Computed values

## Pd9Mg2Zn (P-3m1)
PBEsol results
N(E) within ~0.4 eV of E_F: 0.842 states/eV per atom
Voigt–Reuss–Hill shear modulus: 44.77 GPa
modulus of elasticity (Hill average): 122.9 GPa
Γ-point frequency of the computational cell's topmost phonon branch: 275.2 cm^-1
enthalpy of mixing ΔH_mix from the Pm3̄m end members Pd₃Zn and Pd₃Mg: 1.290 meV/atom
Poisson's ratio (Voigt–Reuss–Hill average): 0.373

## ScAlN2 (P3m1)
PBEsol on HSE06 bands + spin-orbit coupling results
one-third of the trace of the electron mobility tensor at 300 K: 54.24 cm2/V·s
μ_n (⊥ c, T = 300 K): 77.19 cm2/V·s
c-axis component of the electron mobility tensor at 300 K: 8.360 cm2/V·s
average electron mobility μ_e parallel to the strain plane at 300 K: 42.77 cm2/V·s
electron mobility perpendicular to the strained plane at 300 K: 77.19 cm2/V·s

## Fr2KBiH2F4 (I4/mmm)
PBEsol results
lowest optical phonon frequency at Γ (imaginary shown as negative): -51.39 cm^-1
mean high-frequency relative permittivity: 3.156
n_∞ (orientational average): 1.777
linear birefringence (e-ray index minus o-ray index): 0.202

## Hf-Zr-Ga-Al compound Hf₂ZrGa₃Al₆ (Fmmm)
LDA results
N(E) within ~0.4 eV of E_F: 0.318 states/eV per atom

## Zr2RuZn (P4/mmm)
PET-OMat-S (machine-learned potential) results
remark: without LO-TO splitting
highest Γ-point phonon frequency: 218 cm^-1

## lanthanum platinum arsenide LaPtAs (P6̄m2)
vdW-DF2 results
C13: 40.82 GPa
C33: 119.6 GPa
C44: 24.10 GPa
polarization-averaged intraband plasma energy: 1.880 eV
in-plane Drude plasma frequency: 2.048 eV
ħω_p,c: 1.489 eV

## sodium platinum sulfide NaPt₂S₃ (R3̄m)
HSE06 results
calculated E_g: 2.03 eV

## indium gallium aluminum phosphide In₂Ga₃AlP₆ (P4̄m2)
PBEsol results
hole eff. mass (directional harmonic avg.): 0.212 mₑ
Voigt–Reuss–Hill shear modulus: 43.02 GPa
modulus of elasticity (Hill average): 109.1 GPa
C11: 143.9 GPa
C12: 31.72 GPa

## Sc-Pt-Cd compound ScPt₂Cd (I4̄m2)
AM05 results
heat of formation: -0.79 eV atom⁻¹

## Zn₃S₂Se (I4̄m2)
Stillinger-Weber (force field) results
V/N: 20.9 Å3/atom

## hcp Co (P63/mmc), +1% uniaxial strain along [1-100]
PBEsol results
⟨ε_⊥⟩: -0.261 %

## SrTiPt2Ga (I-4m2)
r²SCAN-L results
N(E) within ~0.2 eV of E_F: 1.018 states/eV per atom